First-principles data

recoiling thallium atom in −0.2%-strained GaAs
functional: VASP (LDA)
least electron energy that displaces: 678 keV
energy of the Frenkel pair: 5.05 eV
barrier against return: 0.248 eV
pair's relaxation volume: -3.59 Å³